1. Cr$_2$Li$_3$SiF$_{12}$ (Fddd): r2SCAN+U (remark: the magnetic order is undecided) maximum atomic magnetic moment μ$_{max}$ 3.19 μB, saturation magnetic polarisation J$_s$ 0.40 T
2. LuCmO$_3$ (R$\bar{3}$): r2SCAN mass per unit volume 10.53 g cm⁻³, signed distance to the hull of all other phases (positive above) 53 meV atom⁻¹, cohesive energy per atom 6.96 eV atom⁻¹